First-principles data

Task: estimate the HSE result for In4GaSb5 (space group I-4).
Answer: volume 33.7 Å^3/atom